reaction Mo((CH3)3CN)2(N(CH3)2)2* → Mo(CH3C(CH2)(CH3)N)((CH3)3CN)(N(CH3)2)2* + H* on Mo(321) | rev-vdW-DF2 | stretched C-H bond length in the TS geometry (bond breaking): 1.52 angstrom | absolute value of the transition-state imaginary frequency, frozen slab: 1066 cm⁻¹ | q_Bader(ads) at the TS: -1.91 e | ZPE correction to the forward barrier: -0.15 eV